Relaxed structures from a DFT study of an Al vacancy near the interface of SiO2 on the polar faces of Al0.25Ga0.75N

They can include metastable forms and reference structures, such as a clean host or a free molecule. Learned potentials proposed many of the starting structures, and made any amorphous part.

A periodic cell (Al19Ga59H6N75O73Si33, charge +1, net moment 4 μB), relaxed in r2SCAN:
265
Lattice="11.4786 0 0 -0.4415 11.4701 0 0.8757 -0.6175 24.9292" pbc="T T T"
N 2.291 8.829 0.438
N 8.483 7.163 0.48
N 4.616 11.057 0.567
N 9.391 4.145 0.677
N 6.235 4.884 0.739
N 3.284 5.713 0.719
N 0.15 6.44 0.701
N 5.418 7.923 0.666
N 1.023 3.385 0.83
N 10.738 9.556 0.823
N 7.775 10.315 0.833
N 1.871 0.417 0.852
N 10.365 1.124 0.919
N 7.215 1.896 0.86
N 4.127 2.688 0.941
Ga 8.022 5.397 1.244
Ga 1.909 7.028 1.24
Ga 10.275 7.709 1.208
Ga 4.095 9.295 1.183
Al 1.035 10.068 1.241
Ga 6.784 0.075 1.332
Ga 3.737 0.839 1.289
Ga 11.143 4.685 1.315
Ga 7.211 8.507 1.29
Al 0.582 1.649 1.445
Ga 9.003 2.38 1.393
Ga 2.775 3.96 1.403
Al 5.018 6.168 1.355
Al 9.474 10.848 1.423
Ga 5.902 3.162 1.491
N 8.028 5.443 3.241
N 10.258 7.722 3.192
N 7.151 8.479 3.248
N 4.109 9.223 3.188
N 1.081 9.988 3.164
N 6.768 0.083 3.29
N 3.718 0.846 3.273
N 0.616 1.64 3.313
N 8.964 2.395 3.343
N 2.795 3.988 3.342
N 11.16 4.676 3.266
N 5.003 6.218 3.259
N 1.959 7.014 3.275
N 9.436 10.789 3.302
N 5.899 3.201 3.409
Ga 0.147 6.477 3.821
Al 5.416 7.984 3.848
Al 2.377 8.78 3.809
Ga 10.773 9.496 3.842
Ga 1.94 0.323 3.857
Ga 10.315 1.117 3.918
Ga 4.112 2.645 3.932
Ga 1.022 3.429 3.932
Ga 9.382 4.199 3.91
Al 6.31 4.971 3.912
Al 3.256 5.743 3.854
Ga 8.503 7.218 3.88
Ga 7.653 10.269 3.902
Ga 4.569 11.016 3.898
Ga 7.2 1.866 3.956
N 3.422 5.568 5.746
N 2.473 9.03 5.707
N 1.93 0.341 5.813
N 6.328 4.962 5.816
N 11.36 6.357 5.759
N 8.495 7.241 5.846
N 5.409 8.019 5.774
N 10.763 9.506 5.803
N 10.311 1.102 5.86
N 7.181 1.831 5.898
N 4.111 2.628 5.88
N 0.988 3.427 5.875
N 9.419 4.187 5.867
N 7.617 10.304 5.869
N 4.608 11.014 5.875
Ga 9.418 10.777 6.449
Al 6.768 0.086 6.484
Ga 3.695 0.822 6.479
Ga 0.604 1.605 6.475
Ga 8.963 2.371 6.457
Ga 5.89 3.176 6.489
Ga 2.761 3.905 6.481
Al 11.153 4.614 6.477
Ga 8.08 5.452 6.518
Ga 5.053 6.258 6.539
Ga 10.252 7.775 6.478
Ga 7.167 8.511 6.499
Al 4.196 9.27 6.475
Ga 1.01 10.051 6.475
N 6.758 0.093 8.383
N 3.67 0.863 8.437
N 0.647 1.558 8.419
N 8.972 2.363 8.377
N 5.862 3.214 8.447
N 2.809 3.88 8.402
N 11.173 4.629 8.352
N 10.266 7.766 8.423
N 4.181 9.215 8.372
N 1.055 10.083 8.424
N 9.438 10.751 8.389
N 8.036 5.431 8.474
N 5.069 6.235 8.515
N 7.123 8.473 8.466
N 1.907 6.915 8.784
Ga 0.067 6.423 8.924
Ga 2.384 8.78 8.938
Ga 10.306 1.085 8.987
Ga 7.203 1.893 9.034
Al 4.122 2.646 8.959
Ga 9.398 4.137 9.031
Ga 7.658 10.273 9.016
Ga 4.563 11.033 9.049
Al 1.957 0.356 9.066
Ga 1.035 3.362 9.054
Ga 3.317 5.612 9.075
Ga 8.495 7.232 9.114
Ga 10.776 9.533 9.105
Al 6.326 4.931 9.152
Al 5.419 7.998 9.182
N 4.09 2.713 10.794
N 10.304 1.107 10.889
N 9.43 4.087 10.94
N 11.599 6.479 10.918
Al 1.908 6.953 10.942
N 2.379 8.733 10.879
N 7.698 10.282 10.931
N 1.994 0.384 11.011
N 7.259 1.905 10.982
N 0.999 3.294 10.993
N 8.525 7.24 11.049
N 4.542 11.019 11.033
N 6.324 4.921 11.109
N 3.235 5.68 11.064
N 10.833 9.576 11.106
N 5.342 8.073 11.164
Ga 6.799 0.106 11.537
Ga 3.808 0.992 11.532
Ga 11.195 4.629 11.522
Al 0.556 1.523 11.575
Al 9.02 2.351 11.572
Ga 5.826 3.071 11.597
Ga 1.196 10.05 11.63
Ga 9.431 10.827 11.573
Ga 2.756 3.88 11.686
Ga 8.16 5.402 11.665
Ga 10.311 7.749 11.74
Ga 7.211 8.537 11.704
Al 3.947 9.338 11.694
Ga 4.978 6.205 11.836
O 5.092 1.975 13.047
O 2.674 9.784 13.134
O 11.725 0.941 13.191
H 2.753 3.705 13.203
O 11.423 5.142 13.249
O 6.963 -0.069 13.304
O 9.325 2.13 13.263
H 10.485 7.849 13.27
O 8.738 5.286 13.369
O 7.548 8.908 13.467
O 5.027 6.042 13.656
O 9.102 11.033 13.747
Si 10.311 1.079 13.977
Si 7.514 10.402 14.059
Si 10.113 5.256 14.194
O 3.313 7.726 14.625
Si 5.241 2.286 14.657
Si 3.021 9.303 14.703
O 6.418 3.431 14.756
O 4.406 10.085 14.911
Si 4.16 6.379 14.977
O 3.77 2.737 15.155
O 10.217 4.006 15.198
O 3.013 5.248 15.243
O 10.138 6.568 15.173
O 10.649 1.464 15.508
O 5.661 1.041 15.583
O 6.936 10.471 15.578
O 1.192 3.234 15.685
Si 2.722 3.765 15.831
O 1.907 9.563 15.841
O 7.791 5.607 15.87
Si 5.394 10.934 15.871
Si 11.109 2.954 16.019
Si 7.15 4.096 16.056
O 5.059 6.608 16.346
Si 8.975 6.689 16.287
O 8.666 8.285 16.508
O 8.175 3.036 16.722
O 10.938 9.682 16.652
O 5.951 4.294 17.132
Si 0.981 9.412 17.181
O 3.004 3.803 17.398
Si 9.491 9.413 17.355
O 4.894 10.581 17.357
O 10.651 3.088 17.575
O 8.623 10.759 17.63
Si 5.606 5.784 17.669
O 9.492 6.194 17.739
O 1.077 7.947 17.915
Si 9.092 2.985 18.072
O 1.449 10.548 18.258
O 6.943 6.302 18.478
O 4.412 5.65 18.738
Si 3.148 4.63 18.758
Si 5.382 -0.434 18.91
O 8.906 1.605 18.866
Si 8.448 5.796 18.919
O 9.89 8.925 18.853
Si 8.485 0.057 18.96
O 1.843 5.561 18.971
O 4.488 0.91 19.113
O 8.595 4.183 19.059
O 6.909 -0.034 19.164
Si 1.392 7.082 19.278
Si 1.694 -0.353 19.78
O 3.399 3.454 19.823
O 4.465 9.748 19.794
O 2.1 1.2 19.973
O 2.612 7.839 20.017
Si 3.586 1.873 20.079
Si 9.961 9.852 20.193
O 11.2 10.88 20.203
O 8.916 6.51 20.285
O 11.589 6.899 20.275
O 8.664 10.796 20.27
Si 3.282 9.13 20.719
O 2.165 10.296 20.832
Si 10.198 7.135 21.056
O 10.049 8.726 21.33
O 4.344 1.905 21.503
O 5.793 -0.255 22.062
O 3.65 8.674 22.244
Si 5.252 1.157 22.582
O 10.115 6.456 22.562
O 6.151 8.629 23.139
O 5.343 4.167 23.24
O 1.554 7.306 23.229
O 11.482 4.261 23.285
O 2.746 4.694 23.342
O 6.451 1.925 23.369
O 10.187 1.904 23.375
O 8.78 4.104 23.373
O 7.396 6.24 23.377
O 1.544 0.875 23.479
O 4.677 6.599 23.525
Si 2.696 8.376 23.536
Ga 6.02 10.368 23.497
O 8.205 -0.569 23.557
O 8.729 8.316 23.566
O 10.338 10.337 23.611
O 4.133 0.639 23.722
Ga 7.02 3.706 23.714
Ga 1.183 5.568 23.66
Si 8.954 6.728 23.663
O 1.992 9.853 23.683
Si 10.203 3.449 23.786
Si 4.199 5.068 23.838
Si 6.15 7.227 23.815
Ga 11.278 0.583 23.86
Si 2.714 -0.057 24.017
Si 8.863 9.846 23.986
H 1.927 2.752 24.733
H 11.548 9.037 24.732
H 8.051 1.254 24.763
H 5.104 2.114 24.857

A periodic cell (Al19Ga59H6N75O73Si33, charge +4, net moment 1 μB), relaxed in r2SCAN:
265
Lattice="11.4786 0 0 -0.4415 11.4701 0 0.8757 -0.6175 24.9292" pbc="T T T"
N 2.303 8.833 0.443
N 8.47 7.154 0.464
N 4.615 11.039 0.589
N 9.359 4.118 0.684
N 6.231 4.872 0.733
N 3.304 5.688 0.704
N 5.405 7.916 0.681
N 1.037 3.358 0.815
N 0.154 6.436 0.826
N 10.748 9.567 0.834
N 7.771 10.3 0.846
N 1.877 0.391 0.875
N 10.359 1.121 0.925
N 7.203 1.879 0.869
N 4.132 2.674 0.943
Ga 10.228 7.743 1.123
Ga 11.124 4.609 1.223
Ga 8.008 5.39 1.221
Ga 1.984 7.037 1.159
Ga 4.093 9.289 1.202
Ga 6.776 0.059 1.328
Ga 3.744 0.827 1.278
Al 5.027 6.156 1.349
Ga 7.195 8.501 1.278
Al 1.05 10.051 1.258
Al 0.584 1.624 1.431
Ga 8.986 2.354 1.387
Ga 2.786 3.944 1.382
Al 9.465 10.85 1.413
Ga 5.901 3.155 1.486
N 8.029 5.445 3.24
Ga 0.16 6.469 3.242
N 1.987 6.992 3.235
N 10.239 7.744 3.183
N 1.094 9.955 3.216
N 6.757 0.07 3.302
N 3.723 0.839 3.283
N 0.621 1.629 3.312
N 8.957 2.392 3.349
N 2.802 3.973 3.333
N 11.159 4.646 3.26
N 5.007 6.209 3.265
N 7.14 8.473 3.258
N 4.072 9.199 3.267
N 9.431 10.79 3.306
N 5.901 3.199 3.414
Ga 1.953 0.318 3.838
Al 3.266 5.72 3.834
Ga 10.77 9.51 3.824
Ga 10.316 1.121 3.895
Ga 7.189 1.855 3.943
Ga 4.12 2.634 3.925
Ga 1.043 3.416 3.899
Ga 9.37 4.197 3.875
Al 6.313 4.966 3.905
Ga 8.494 7.216 3.852
Al 5.409 7.973 3.859
Al 2.349 8.716 3.869
Ga 7.645 10.265 3.891
Ga 4.559 11.003 3.908
N 3.435 5.568 5.734
N 1.955 0.332 5.807
N 9.42 4.208 5.848
N 6.347 4.971 5.823
N 8.506 7.247 5.836
N 5.39 8.013 5.803
N 10.767 9.557 5.799
N 10.325 1.142 5.853
N 7.166 1.823 5.895
N 4.119 2.631 5.889
N 1.026 3.42 5.856
N 7.611 10.308 5.875
N 4.575 10.974 5.897
N 2.336 8.665 5.952
Ga 8.926 2.357 6.449
Al 6.744 0.08 6.491
Ga 3.713 0.829 6.491
Ga 0.635 1.577 6.476
Ga 5.898 3.182 6.489
Ga 2.794 3.92 6.479
Ga 8.085 5.464 6.529
Ga 5.059 6.245 6.54
Ga 7.124 8.533 6.516
Al 4.179 9.251 6.53
Ga 0.981 10.131 6.526
Ga 9.384 10.854 6.452
Al 11.088 4.296 6.555
N 1.661 7.563 6.555
Ga 10.019 8.045 6.581
N 1.708 7.42 7.808
N 11.214 4.685 8.318
N 6.78 0.123 8.389
N 3.689 0.89 8.444
N 0.667 1.614 8.419
N 8.997 2.405 8.366
N 2.828 3.93 8.414
N 10.259 7.829 8.424
N 4.223 9.257 8.415
N 9.449 10.79 8.383
N 5.886 3.243 8.452
N 8.07 5.466 8.475
N 5.092 6.256 8.538
N 7.139 8.494 8.48
N 1.052 10.175 8.454
Ga 0.079 6.491 8.861
Ga 10.321 1.121 9.008
Al 4.161 2.642 8.971
Ga 2.425 8.919 8.955
Ga 7.675 10.306 9.042
Al 1.981 0.43 9.115
Ga 7.229 1.916 9.055
Ga 1.067 3.392 9.102
Ga 9.408 4.168 9.054
Ga 4.599 11.082 9.087
Al 6.392 4.938 9.173
Ga 8.493 7.257 9.161
Al 5.444 8.031 9.228
Ga 10.784 9.616 9.166
Ga 3.548 5.448 9.256
N 0.22 6.504 10.748
N 4.108 2.763 10.797
N 2.381 8.684 10.842
N 10.324 1.132 10.895
N 9.466 4.118 10.935
N 7.728 10.307 10.945
N 2.031 0.42 11.04
N 7.281 1.935 10.995
N 1.015 3.32 11.017
N 4.555 11.043 11.05
N 6.352 4.949 11.116
N 3.229 5.73 11.09
N 8.575 7.264 11.074
N 10.855 9.617 11.121
N 5.37 8.091 11.189
Al 1.895 6.968 11.266
Ga 11.222 4.696 11.522
Ga 6.825 0.128 11.564
Ga 3.853 1.036 11.609
Al 0.565 1.539 11.611
Al 9.05 2.38 11.595
Ga 5.85 3.096 11.631
Ga 2.76 3.865 11.74
Ga 8.198 5.424 11.703
Ga 10.373 7.768 11.748
Ga 7.253 8.571 11.736
Al 3.965 9.356 11.704
Ga 1.212 10.088 11.672
Ga 9.447 10.864 11.65
Ga 5.053 6.243 11.894
O 5.065 1.954 13.031
O 2.639 9.771 13.088
O 11.725 0.899 13.197
H 2.813 3.789 13.249
O 11.458 5.273 13.209
H 10.707 7.826 13.239
O 6.973 -0.065 13.32
O 9.352 2.127 13.269
O 8.779 5.252 13.374
O 7.566 8.911 13.49
O 5.025 5.98 13.674
O 9.103 11.034 13.751
Si 10.323 1.079 14.012
Si 7.508 10.402 14.098
Si 10.168 5.278 14.198
O 3.303 7.7 14.481
Si 5.226 2.282 14.664
O 6.419 3.41 14.709
Si 3.006 9.275 14.682
O 4.391 10.063 14.853
Si 4.134 6.369 14.98
O 3.759 2.756 15.125
O 10.266 4.003 15.16
O 2.983 5.252 15.25
O 10.144 6.584 15.17
O 10.657 1.462 15.53
O 5.62 1.018 15.562
O 6.897 10.46 15.595
O 1.199 3.215 15.7
O 7.777 5.628 15.821
O 1.915 9.506 15.829
Si 2.716 3.761 15.852
Si 5.345 10.913 15.867
Si 11.111 2.963 16.037
Si 7.14 4.119 16.012
O 5.009 6.655 16.338
Si 8.966 6.695 16.27
O 8.659 8.291 16.488
O 10.951 9.653 16.628
O 8.16 3.065 16.688
O 5.911 4.328 17.05
Si 0.98 9.376 17.18
Si 9.501 9.404 17.336
O 4.798 10.561 17.33
O 3.021 3.784 17.408
O 10.623 3.105 17.577
Si 5.581 5.801 17.647
O 8.657 10.767 17.592
O 9.467 6.186 17.722
O 1.079 7.91 17.903
Si 9.057 2.994 18.054
O 1.45 10.513 18.254
O 6.921 6.309 18.446
O 4.402 5.647 18.728
O 8.851 1.607 18.828
Si 3.149 4.615 18.769
O 9.894 8.917 18.837
Si 5.361 -0.462 18.889
Si 8.478 0.048 18.914
Si 8.419 5.795 18.899
O 8.551 4.183 19.047
O 1.833 5.53 18.987
O 6.903 -0.106 19.083
O 4.505 0.899 19.137
Si 1.38 7.054 19.272
Si 1.687 -0.37 19.77
O 3.41 3.443 19.836
O 4.453 9.725 19.787
O 2.096 1.183 19.956
O 2.592 7.813 20.026
Si 3.578 1.858 20.079
Si 9.947 9.852 20.173
O 8.656 10.804 20.237
O 11.197 10.866 20.206
O 8.887 6.506 20.271
O 11.574 6.89 20.274
Si 3.264 9.114 20.7
O 2.157 10.284 20.836
Si 10.173 7.137 21.024
O 10.014 8.725 21.321
O 4.295 1.885 21.533
O 5.796 -0.255 22.05
O 3.629 8.655 22.24
O 10.102 6.448 22.544
Si 5.236 1.145 22.578
O 5.345 4.165 23.196
O 6.131 8.627 23.155
O 1.524 7.307 23.311
O 6.428 1.911 23.392
O 10.18 1.89 23.373
O 8.771 4.103 23.375
O 11.484 4.254 23.377
O 2.735 4.681 23.371
O 7.374 6.229 23.385
O 1.55 0.879 23.526
O 4.658 6.594 23.538
Si 2.69 8.38 23.528
Ga 6.022 10.368 23.475
O 8.203 -0.567 23.586
Ga 1.183 5.566 23.634
Si 8.935 6.718 23.629
O 8.706 8.306 23.574
O 10.343 10.316 23.647
O 4.147 0.597 23.749
Ga 7.009 3.688 23.681
O 1.969 9.841 23.699
Ga 11.276 0.569 23.841
Si 10.178 3.43 23.785
Si 4.207 5.051 23.812
Si 6.134 7.222 23.814
Si 2.717 -0.075 24.027
Si 8.857 9.834 23.988
H 1.952 2.697 24.718
H 11.574 9.084 24.743
H 8.036 1.233 24.771
H 5.129 2.091 24.857

A periodic cell (Al19Ga59H6N75O73Si33, charge +1, net moment 2 μB), relaxed in r2SCAN:
265
Lattice="11.4786 0 0 -0.4415 11.4701 0 0.8757 -0.6175 24.9292" pbc="T T T"
N 2.292 8.85 0.396
N 8.48 7.173 0.464
N 0.115 6.439 0.622
N 5.424 7.937 0.647
N 4.621 11.077 0.556
N 9.389 4.154 0.651
N 6.233 4.899 0.73
N 3.287 5.727 0.695
N 10.751 9.566 0.816
N 7.783 10.33 0.819
N 1.873 0.419 0.853
N 10.373 1.141 0.912
N 7.215 1.909 0.851
N 1.047 3.405 0.852
N 4.113 2.72 0.974
Ga 1.868 7.036 1.139
Ga 4.101 9.306 1.139
Ga 8.027 5.407 1.23
Ga 10.276 7.712 1.19
Al 1.044 10.072 1.232
Ga 6.792 0.087 1.318
Ga 3.739 0.857 1.272
Ga 11.138 4.703 1.293
Al 5.019 6.189 1.329
Ga 7.226 8.519 1.269
Al 0.589 1.664 1.437
Ga 9.007 2.395 1.379
Ga 2.779 4.012 1.443
Al 9.485 10.861 1.404
Ga 5.908 3.177 1.481
N 1.893 7.043 3.096
N 11.153 4.677 3.232
N 8.022 5.452 3.23
N 10.259 7.731 3.159
N 7.177 8.495 3.221
N 4.127 9.233 3.163
N 1.109 9.988 3.183
N 6.774 0.092 3.279
N 3.722 0.874 3.271
N 0.635 1.652 3.309
N 8.965 2.401 3.329
N 4.994 6.25 3.259
N 9.455 10.8 3.283
N 5.901 3.217 3.404
N 2.811 4.089 3.439
Al 3.207 5.907 3.748
Al 2.394 8.732 3.688
Ga 1.95 0.329 3.843
Al 5.463 8.013 3.829
Ga 10.776 9.486 3.819
Ga 10.32 1.127 3.9
Ga 7.206 1.876 3.95
Ga 4.121 2.675 3.923
Ga 1.007 3.458 3.913
Ga 9.386 4.207 3.907
Al 6.306 4.988 3.893
Ga 0.117 6.476 3.884
Ga 8.525 7.225 3.877
Ga 7.671 10.28 3.881
Ga 4.575 11.028 3.871
N 3.003 6.971 5.585
N 2.799 8.244 5.602
N 1.948 0.297 5.807
N 10.306 1.092 5.843
N 6.289 4.971 5.802
N 0.023 6.362 5.755
N 8.534 7.239 5.833
N 5.566 8.049 5.757
N 10.761 9.487 5.776
N 7.636 10.326 5.848
N 7.166 1.829 5.89
N 4.117 2.612 5.871
N 0.963 3.406 5.852
N 9.413 4.157 5.856
N 4.598 10.965 5.853
Al 11.162 4.712 6.437
Ga 10.362 7.673 6.442
Al 6.772 0.081 6.482
Ga 3.717 0.764 6.493
Ga 0.564 1.587 6.481
Ga 8.962 2.375 6.461
Ga 5.903 3.179 6.508
Ga 8.132 5.455 6.509
Ga 7.295 8.534 6.515
Al 4.307 9.217 6.47
Ga 9.414 10.775 6.451
Ga 2.669 3.593 6.572
Ga 5.298 6.374 6.608
Ga 0.846 10.152 6.556
N 11.183 4.629 8.32
N 4.215 9.215 8.341
N 6.773 0.089 8.375
N 3.691 0.861 8.431
N 0.669 1.559 8.412
N 8.988 2.355 8.376
N 5.883 3.213 8.448
N 2.833 3.872 8.395
N 10.286 7.761 8.391
N 1.076 10.085 8.423
N 9.464 10.748 8.382
N 8.053 5.427 8.458
N 5.112 6.242 8.503
N 7.159 8.476 8.47
N 1.953 6.915 8.805
Ga 0.102 6.429 8.933
Ga 2.414 8.747 8.906
Ga 10.318 1.079 9.002
Ga 7.229 1.885 9.047
Al 4.16 2.637 8.985
Ga 9.43 4.14 9.034
Ga 3.329 5.639 9.042
Ga 7.683 10.275 9.031
Al 1.98 0.367 9.096
Ga 1.003 3.384 9.081
Ga 8.543 7.225 9.126
Ga 10.774 9.494 9.129
Ga 4.585 11.026 9.063
Al 6.365 4.922 9.172
Al 5.454 8.016 9.204
N 4.106 2.709 10.799
Al 1.901 6.949 10.826
N 2.398 8.751 10.847
N 10.322 1.105 10.895
N 9.446 4.086 10.938
N 11.591 6.473 10.883
N 7.72 10.282 10.938
N 2.012 0.391 11.021
N 7.272 1.903 10.987
N 1.004 3.306 10.997
N 3.259 5.675 11.026
N 4.559 11.018 11.033
N 6.338 4.917 11.11
N 8.545 7.231 11.057
N 10.851 9.569 11.102
N 5.359 8.073 11.158
Ga 6.819 0.101 11.546
Ga 3.83 0.996 11.567
Al 0.57 1.537 11.592
Al 9.041 2.36 11.579
Ga 5.838 3.072 11.607
Ga 11.212 4.688 11.551
Ga 1.213 10.037 11.618
Ga 9.46 10.818 11.592
Ga 2.765 3.901 11.688
Ga 8.182 5.396 11.683
Ga 7.238 8.524 11.71
Al 3.949 9.331 11.691
Ga 4.97 6.196 11.832
Ga 10.362 7.706 11.782
O 5.079 1.957 13.048
O 2.691 9.77 13.133
O 11.73 0.933 13.198
H 2.785 3.688 13.195
O 6.967 -0.065 13.313
O 9.328 2.113 13.267
O 11.395 5.074 13.301
H 10.479 7.873 13.297
O 8.702 5.232 13.395
O 7.53 8.905 13.473
O 5.017 6.034 13.652
O 9.108 11.019 13.743
Si 10.316 1.068 13.986
Si 7.515 10.397 14.063
Si 10.089 5.205 14.217
O 3.3 7.705 14.64
Si 5.215 2.267 14.666
Si 3.021 9.283 14.703
O 6.394 3.407 14.776
O 4.413 10.052 14.92
Si 4.153 6.359 14.978
O 3.738 2.707 15.154
O 3.012 5.226 15.248
O 10.108 6.529 15.189
O 10.139 3.975 15.258
O 10.644 1.44 15.519
O 5.635 1.018 15.583
O 6.939 10.471 15.583
O 1.159 3.235 15.697
Si 2.696 3.746 15.83
O 1.897 9.559 15.831
O 7.764 5.576 15.908
Si 5.391 10.916 15.873
Si 11.076 2.941 16.038
Si 7.13 4.063 16.081
O 5.055 6.587 16.346
Si 8.959 6.656 16.302
O 8.646 8.256 16.528
O 10.92 9.663 16.647
O 8.133 2.992 16.765
O 5.923 4.266 17.151
Si 0.967 9.403 17.165
O 2.989 3.774 17.398
Si 9.477 9.387 17.358
O 4.893 10.573 17.361
O 10.632 3.047 17.603
O 8.613 10.736 17.647
Si 5.593 5.764 17.672
O 9.476 6.173 17.761
O 1.072 7.941 17.907
Si 9.074 2.957 18.098
O 1.43 10.545 18.243
O 6.923 6.275 18.502
Si 3.133 4.615 18.747
O 4.389 5.642 18.735
Si 5.375 -0.441 18.91
O 8.896 1.581 18.905
Si 8.432 5.773 18.935
O 9.892 8.905 18.857
Si 8.476 0.034 18.977
O 1.825 5.544 18.956
O 4.484 0.904 19.124
O 8.584 4.161 19.085
O 6.9 -0.053 19.183
Si 1.383 7.067 19.261
Si 1.678 -0.36 19.763
O 3.386 3.448 19.826
O 4.454 9.738 19.789
O 2.092 1.19 19.971
O 2.605 7.817 20.011
Si 3.574 1.868 20.079
Si 9.959 9.839 20.191
O 11.185 10.882 20.194
O 8.904 6.496 20.301
O 11.585 6.881 20.267
O 8.65 10.763 20.285
Si 3.266 9.118 20.698
O 2.144 10.277 20.812
Si 10.198 7.126 21.046
O 10.063 8.716 21.332
O 4.321 1.907 21.514
O 5.777 -0.24 22.061
O 3.646 8.68 22.228
Si 5.242 1.171 22.587
O 10.129 6.457 22.564
O 6.148 8.642 23.131
O 5.338 4.161 23.216
O 11.479 4.234 23.229
O 1.543 7.323 23.204
O 2.739 4.714 23.324
O 6.446 1.928 23.381
O 10.164 1.895 23.369
O 8.772 4.104 23.354
O 7.402 6.249 23.359
O 8.212 -0.557 23.544
O 1.549 0.909 23.496
O 4.69 6.596 23.505
Si 2.678 8.4 23.506
Ga 6.028 10.383 23.478
Ga 1.151 5.573 23.596
Si 8.959 6.738 23.65
O 8.729 8.326 23.554
O 10.35 10.346 23.61
O 4.136 0.659 23.745
Ga 7.016 3.712 23.696
O 1.979 9.88 23.654
Ga 11.281 0.596 23.848
Si 10.196 3.447 23.758
Si 4.198 5.07 23.809
Si 6.156 7.234 23.792
Si 2.712 -0.041 24.015
Si 8.87 9.857 23.971
H 11.57 9.05 24.724
H 8.049 1.269 24.754
H 1.984 2.775 24.756
H 5.058 2.168 24.886
